Calculated properties

C3Hf2Nb (space group No. 164) by r2SCAN => density of states within about 0.2 eV of the Fermi energy 0.246 states/eV per atom
Ge3Mo2Si(010) (space group No. 8), thickness t = 9.8 Å by PBEsol => density of states within about 0.2 eV of the Fermi energy 0.558 states/eV per atom
CoAuCu4Sn6 (space group C2/m), (100) surface, 12.5 Å film by PBEsol => density of states within about 0.2 eV of the Fermi energy 0.567 states/eV per atom
Ga3In, (100)-oriented film, film thickness ca. 8 Å, Miller indices {110} in the underlying tetragonal lattice, Pd substitution at the outermost Ga positions by AM05 => density of states within about 0.2 eV of the Fermi energy 0.407 states/eV per atom
Al2Co2Ti (space group No. 107) by PBEsol => density of states within about 0.2 eV of the Fermi energy 0.719 states/eV per atom, GH 83.80 GPa, isotropic Young's modulus in the Voigt–Reuss–Hill (VRH) scheme 215.2 GPa, stiffness matrix element C11 288.4 GPa, stiffness matrix element C12 90.63 GPa, stiffness matrix element C13 138.1 GPa
Bi2CaRh (space group No. 129) by PBEsol => density of states within about 0.2 eV of the Fermi energy 0.681 states/eV per atom, GH 24.47 GPa, isotropic Young's modulus in the Voigt–Reuss–Hill (VRH) scheme 63.71 GPa, stiffness matrix element C11 93.11 GPa, stiffness matrix element C12 49.81 GPa, stiffness matrix element C13 32.00 GPa
ScAl2 (space group P63/mmc), (10-10) surface, 4.6 Å film by optB88-vdW => density of states within about 0.2 eV of the Fermi energy 0.590 states/eV per atom
Pd3Ta(100) (space group No. 59), thickness t = 4.5 Å by r2SCAN => density of states within about 0.2 eV of the Fermi energy 0.683 states/eV per atom
Ag3Co2Cu (space group No. 156) by HSE12s => density of states within about 0.2 eV of the Fermi energy 0.266 states/eV per atom, degree of spin polarisation around EF -12.70 %, maximum site-projected spin moment 1.969 μ_B
FePt4(110) (space group No. 87), thickness t = 13.0 Å by PBEsol => density of states within about 0.2 eV of the Fermi energy 1.308 states/eV per atom, degree of spin polarisation around EF -11.27 %, maximum site-projected spin moment 3.158 μ_B
Hf5Ru4Zn(110) (space group No. 123), thickness t = 9.1 Å by r²SCAN+SOC => density of states within about 0.2 eV of the Fermi energy 0.679 states/eV per atom
NaRhF6 (space group Fm-3m), (001) surface, 12.5 Å film by LDA => density of states within about 0.2 eV of the Fermi energy 0.942 states/eV per atom, degree of spin polarisation around EF -99.92 %, maximum site-projected spin moment 1.129 μ_B
CuGa4Ni2Y(10-10) (space group No. 166), thickness t = 5.8 Å by r2SCAN => density of states within about 0.2 eV of the Fermi energy 0.417 states/eV per atom
Ca2MgPd2(100) (space group No. 71), thickness t = 10.8 Å by r2SCAN => density of states within about 0.2 eV of the Fermi energy 0.462 states/eV per atom
Al5Ni4Ru(110) (space group No. 123), thickness t = 4.1 Å by HSE06 => density of states within about 0.2 eV of the Fermi energy 0.410 states/eV per atom
Fe5Si(010) (space group No. 65), thickness t = 17.7 Å by PBEsol => density of states within about 0.2 eV of the Fermi energy 0.917 states/eV per atom, degree of spin polarisation around EF 15.50 %, maximum site-projected spin moment 2.397 μ_B
Te6V2Zr (space group No. 12) by optB88-vdW => density of states within about 0.2 eV of the Fermi energy 0.696 states/eV per atom, degree of spin polarisation around EF 62.52 %, maximum site-projected spin moment 1.510 μ_B
Bi2La6Zn(10-10) (space group No. 189), thickness t = 7.5 Å by PBEsol => density of states within about 0.2 eV of the Fermi energy 1.698 states/eV per atom
Au2InSn(11-20) (space group No. 160), thickness t = 7.9 Å by PBEsol => density of states within about 0.2 eV of the Fermi energy 0.390 states/eV per atom
Ti2V2Mn (space group I4/mmm), (101) surface, 11.8 Å film by HSE06 => density of states within about 0.2 eV of the Fermi energy 0.674 states/eV per atom
alpha-Sr2VO4 (space group I4/mmm), (100) surface, 7.6 Å film by PBEsol => density of states within about 0.2 eV of the Fermi energy 0.280 states/eV per atom, degree of spin polarisation around EF 70.09 %, maximum site-projected spin moment 0.890 μ_B
PSc5Se4(100) (space group No. 87), thickness t = 8.5 Å by HSE06 => density of states within about 0.2 eV of the Fermi energy 0.375 states/eV per atom
Ag3IrY4(110) (space group No. 123), thickness t = 9.9 Å by r2SCAN => density of states within about 0.2 eV of the Fermi energy 0.720 states/eV per atom
AgSrTe3V(010) (space group No. 11), thickness t = 4.2 Å by PBEsol => density of states within about 0.2 eV of the Fermi energy 0.443 states/eV per atom, degree of spin polarisation around EF 100 %, maximum site-projected spin moment 1.956 μ_B